Simulation summary

- AlN:Sc (16.7 cat%), layered hexagonal structure with the layers fixed flat, in-plane cell vectors of the wurtzite phase's (0001) plane scaled by -2% biaxial strain, one special quasi-random Al<sub>40</sub>Sc<sub>8</sub>N<sub>48</sub> cell: GGA-PBEsol (remark: not checked against measurements) energy relative to the wurtzite film 448.1 meV per formula unit
- planar-constrained hexagonal h-AlN with 8.33% of the cations replaced by Mg and 8.33% by Ti, in-plane cell vectors of the wurtzite phase's (0001) plane scaled by -3% biaxial strain, one special quasi-random Al<sub>40</sub>Mg<sub>4</sub>Ti<sub>4</sub>N<sub>48</sub> cell: HSE06 on r2SCAN+rVV10 geometries (remark: not checked against measurements) energy relative to the wurtzite film 560.3 meV per formula unit
- layered hexagonal (held flat) AlN with Zn on 8.33% of the cation sites and Si on 8.33% of the cation sites, clamped to the wurtzite phase's (0001) plane at -2% biaxial strain, one quasi-random Al40Zn4Si4N48 cell: DFT-LDA (remark: not checked against measurements) energy relative to the wurtzite film 586.3 meV per formula unit
- AlN:B (4.17 cat%), layered hexagonal structure with the layers fixed flat, in-plane cell vectors of the wurtzite phase's (0001) plane scaled by -1% biaxial strain, one special quasi-random Al<sub>46</sub>B<sub>2</sub>N<sub>48</sub> cell: r2SCAN+rVV10 (remark: not checked against measurements) energy relative to the wurtzite film 498.9 meV per formula unit
- Al<sub>0.67</sub>Sc<sub>0.33</sub>N:Ga (8.33 cat%), layered hexagonal structure with the layers fixed flat, in-plane cell vectors of the wurtzite phase's (0001) plane scaled by -3% biaxial strain, one special quasi-random Al<sub>28</sub>Sc<sub>16</sub>Ga<sub>4</sub>N<sub>48</sub> cell: HSE06 on r2SCAN+rVV10 geometries (remark: not checked against measurements) energy relative to the wurtzite film 475.9 meV per formula unit
- AlN:In (33.3 cat%), layered hexagonal structure with the layers fixed flat, in-plane cell vectors of the wurtzite phase's (0001) plane scaled by -2% biaxial strain, one special quasi-random Al<sub>32</sub>In<sub>16</sub>N<sub>48</sub> cell: HSE06 on r2SCAN+rVV10 geometries (remark: not checked against measurements) energy relative to the wurtzite film 643.4 meV per formula unit
- layered hexagonal (held flat) AlN with In on 8.33% of the cation sites, clamped to the wurtzite phase's (0001) plane at 0% biaxial strain, one quasi-random Al44In4N48 cell: HSE06 on r2SCAN+rVV10 geometries (remark: not checked against measurements) energy relative to the wurtzite film 468.6 meV per formula unit
- layered hexagonal (held flat) GaN with Lu on 16.7% of the cation sites, clamped to the wurtzite phase's (0001) plane at -2% biaxial strain, one quasi-random Ga40Lu8N48 cell: r2SCAN meta-GGA (remark: not checked against measurements) energy relative to the wurtzite film 528.5 meV per formula unit
- GaN:Y (33.3 cat%), layered hexagonal structure with the layers fixed flat, in-plane cell vectors of the wurtzite phase's (0001) plane scaled by -1% biaxial strain, one special quasi-random Ga<sub>32</sub>Y<sub>16</sub>N<sub>48</sub> cell: r2SCAN meta-GGA (remark: not checked against measurements) energy relative to the wurtzite film 358.9 meV per formula unit
- layered hexagonal AlN, held flat, pinned to the wurtzite polymorph's (0001) surface mesh, biaxial in-plane strain of +3%: RPA@r2SCAN on r2SCAN+rVV10 geometries (remark: not checked against measurements) energy relative to the wurtzite film 219.0 meV per formula unit
- GaN:Sc (8.33 cat%), layered hexagonal structure with the layers fixed flat, in-plane cell vectors of the wurtzite phase's (0001) plane scaled by 0% biaxial strain, one special quasi-random Ga<sub>44</sub>Sc<sub>4</sub>N<sub>48</sub> cell: r2SCAN meta-GGA (remark: not checked against measurements) energy relative to the wurtzite film 507.8 meV per formula unit
- AlN:Gd (8.33 cat%), layered hexagonal structure with the layers fixed flat, in-plane cell vectors of the wurtzite phase's (0001) plane scaled by -2% biaxial strain, one special quasi-random Al<sub>44</sub>Gd<sub>4</sub>N<sub>48</sub> cell: r2SCAN meta-GGA (remark: not checked against measurements) energy relative to the wurtzite film 579.5 meV per formula unit
- Al<sub>0.75</sub>Sc<sub>0.25</sub>N:B (8.33 cat%), layered hexagonal structure with the layers fixed flat, in-plane cell vectors of the wurtzite phase's (0001) plane scaled by -1% biaxial strain, one special quasi-random Al<sub>32</sub>Sc<sub>12</sub>B<sub>4</sub>N<sub>48</sub> cell: HSE06 on r2SCAN+rVV10 geometries (remark: not checked against measurements) energy relative to the wurtzite film 246.4 meV per formula unit
- layered hexagonal (held flat) AlN with Ca on 8.33% of the cation sites and Si on 8.33% of the cation sites, clamped to the wurtzite phase's (0001) plane at +3% biaxial strain, one quasi-random Al40Ca4Si4N48 cell: r2SCAN+rVV10 (remark: not checked against measurements) energy relative to the wurtzite film 253.9 meV per formula unit
- layered hexagonal (held flat) AlN with Gd on 16.7% of the cation sites, clamped to the wurtzite phase's (0001) plane at -1% biaxial strain, one quasi-random Al40Gd8N48 cell: GGA-PBEsol (remark: not checked against measurements) energy relative to the wurtzite film 452.8 meV per formula unit
- layered hexagonal (held flat) AlN with B on 8.33% of the cation sites, clamped to the wurtzite phase's (0001) plane at -1% biaxial strain, one quasi-random Al44B4N48 cell: r2SCAN meta-GGA (remark: not checked against measurements) energy relative to the wurtzite film 459.7 meV per formula unit
- Al<sub>0.75</sub>Sc<sub>0.25</sub>N:Ga (8.33 cat%), layered hexagonal structure with the layers fixed flat, in-plane cell vectors of the wurtzite phase's (0001) plane scaled by -2% biaxial strain, one special quasi-random Al<sub>32</sub>Sc<sub>12</sub>Ga<sub>4</sub>N<sub>48</sub> cell: GGA-PBEsol (remark: not checked against measurements) energy relative to the wurtzite film 420.0 meV per formula unit
- layered hexagonal (held flat) ZnO with Mg on 50% of the cation sites, clamped to the wurtzite phase's (0001) plane at +3% biaxial strain, one quasi-random Zn24Mg24O48 cell: HSE06 on r2SCAN+rVV10 geometries (remark: not checked against measurements) energy relative to the wurtzite film 56.5 meV per formula unit
- Al<sub>0.67</sub>Sc<sub>0.33</sub>N:B (8.33 cat%), layered hexagonal structure with the layers fixed flat, in-plane cell vectors of the wurtzite phase's (0001) plane scaled by +2% biaxial strain, one special quasi-random Al<sub>28</sub>Sc<sub>16</sub>B<sub>4</sub>N<sub>48</sub> cell: GGA-PBEsol (remark: not checked against measurements) energy relative to the wurtzite film 105.4 meV per formula unit
- layered hexagonal (held flat) Al0.67Sc0.33N with La on 16.7% of the cation sites, clamped to the wurtzite phase's (0001) plane at -3% biaxial strain, one quasi-random Al24Sc16La8N48 cell: HSE06 on r2SCAN+rVV10 geometries (remark: not checked against measurements) energy relative to the wurtzite film 372.3 meV per formula unit
- layered hexagonal (held flat) AlN with Lu on 16.7% of the cation sites, clamped to the wurtzite phase's (0001) plane at +1% biaxial strain, one quasi-random Al40Lu8N48 cell: r2SCAN+rVV10 (remark: not checked against measurements) energy relative to the wurtzite film 312.9 meV per formula unit
- AlN:Lu (8.33 cat%), layered hexagonal structure with the layers fixed flat, in-plane cell vectors of the wurtzite phase's (0001) plane scaled by -2% biaxial strain, one special quasi-random Al<sub>44</sub>Lu<sub>4</sub>N<sub>48</sub> cell: r2SCAN meta-GGA (remark: not checked against measurements) energy relative to the wurtzite film 569.1 meV per formula unit
- AlN:Sc (33.3 cat%), layered hexagonal structure with the layers fixed flat, in-plane cell vectors of the wurtzite phase's (0001) plane scaled by 0% biaxial strain, one special quasi-random Al<sub>32</sub>Sc<sub>16</sub>N<sub>48</sub> cell: r2SCAN+rVV10 (remark: not checked against measurements) energy relative to the wurtzite film 228.8 meV per formula unit
- layered hexagonal (held flat) GaN with La on 16.7% of the cation sites, clamped to the wurtzite phase's (0001) plane at -2% biaxial strain, one quasi-random Ga40La8N48 cell: DFT-LDA (remark: not checked against measurements) energy relative to the wurtzite film 474.1 meV per formula unit
- planar-constrained hexagonal h-AlN with 16.7% of the cations replaced by Mg and 8.33% by Ta, in-plane cell vectors of the wurtzite phase's (0001) plane scaled by -1% biaxial strain, one special quasi-random Al<sub>36</sub>Mg<sub>8</sub>Ta<sub>4</sub>N<sub>48</sub> cell: r2SCAN meta-GGA (remark: not checked against measurements) energy relative to the wurtzite film 399.7 meV per formula unit
- Al<sub>0.67</sub>Sc<sub>0.33</sub>N:Y (8.33 cat%), layered hexagonal structure with the layers fixed flat, in-plane cell vectors of the wurtzite phase's (0001) plane scaled by 0% biaxial strain, one special quasi-random Al<sub>28</sub>Sc<sub>16</sub>Y<sub>4</sub>N<sub>48</sub> cell: r2SCAN meta-GGA (remark: not checked against measurements) energy relative to the wurtzite film 234.0 meV per formula unit
- GaN:B (16.7 cat%), layered hexagonal structure with the layers fixed flat, in-plane cell vectors of the wurtzite phase's (0001) plane scaled by -1% biaxial strain, one special quasi-random Ga<sub>40</sub>B<sub>8</sub>N<sub>48</sub> cell: r2SCAN meta-GGA (remark: not checked against measurements) energy relative to the wurtzite film 413.4 meV per formula unit
- GaN:Y (16.7 cat%), layered hexagonal structure with the layers fixed flat, in-plane cell vectors of the wurtzite phase's (0001) plane scaled by +3% biaxial strain, one special quasi-random Ga<sub>40</sub>Y<sub>8</sub>N<sub>48</sub> cell: GGA-PBEsol (remark: not checked against measurements) energy relative to the wurtzite film 297.6 meV per formula unit
- layered hexagonal (held flat) GaN with Sc on 16.7% of the cation sites, clamped to the wurtzite phase's (0001) plane at 0% biaxial strain, one quasi-random Ga40Sc8N48 cell: HSE06 on r2SCAN+rVV10 geometries (remark: not checked against measurements) energy relative to the wurtzite film 453.4 meV per formula unit
- Al<sub>0.75</sub>Sc<sub>0.25</sub>N:Y (16.7 cat%), layered hexagonal structure with the layers fixed flat, in-plane cell vectors of the wurtzite phase's (0001) plane scaled by -3% biaxial strain, one special quasi-random Al<sub>28</sub>Sc<sub>12</sub>Y<sub>8</sub>N<sub>48</sub> cell: HSE06 on r2SCAN+rVV10 geometries (remark: not checked against measurements) energy relative to the wurtzite film 420.9 meV per formula unit
- layered hexagonal (held flat) GaN with Gd on 8.33% of the cation sites, clamped to the wurtzite phase's (0001) plane at +1% biaxial strain, one quasi-random Ga44Gd4N48 cell: HSE06 on r2SCAN+rVV10 geometries (remark: not checked against measurements) energy relative to the wurtzite film 470.0 meV per formula unit
- AlN:Lu (33.3 cat%), layered hexagonal structure with the layers fixed flat, in-plane cell vectors of the wurtzite phase's (0001) plane scaled by +3% biaxial strain, one special quasi-random Al<sub>32</sub>Lu<sub>16</sub>N<sub>48</sub> cell: HSE06 on r2SCAN+rVV10 geometries (remark: not checked against measurements) energy relative to the wurtzite film 171.8 meV per formula unit